First-principles data

r²SCAN predicts that Pd5GaBi in P4/mmm has a number of electrons in occupied 6s states per Bi atom of 1.7, an E_F-referenced center of mass of the occupied Bi 6s partial DOS of -11.70 eV, a number of electrons in occupied 6p states per Bi atom of 3.2 and an E_F-referenced center of mass of the occupied Bi 6p partial DOS of -3.64 eV.
r²SCAN gives davanite (K₂TiSi₆O₁₅) an absolute value of eQV_zz/h at the titanium nucleus of 12.2 MHz and a highest Ti NQR frequency of 2.57 MHz.
r²SCAN predicts that SrCoCuGe₂ in I-4m2, #119 has a number of electrons in occupied 3d states per Co atom of 7.8, an E_F-referenced center of mass of the occupied Co 3d partial DOS of -2.25 eV, a number of electrons in occupied 3d states per Cu atom of 9.7, an E_F-referenced center of mass of the occupied Cu 3d partial DOS of -3.53 eV, a number of electrons in occupied 4s states per Ge atom of 1.6 and an E_F-referenced center of mass of the occupied Ge 4s partial DOS of -8.81 eV.
r²SCAN predicts that Ti₂RuGa₂ in P4/mbm, #127 has a bulk modulus of 162 GPa.